Simulation summary

a-InGaZnO4 obtained at a quenching rate of 3 K ps⁻¹, In atom (bonded to 5 O at 2.07 to 2.24 Å), quenched sample no. 1, free of defects by r2SCAN (remark: such values missed their lab check, which had only other elements; a learned potential made the glass) => C_Q(¹¹⁵In) -145 MHz, quadrupolar asymmetry 0.59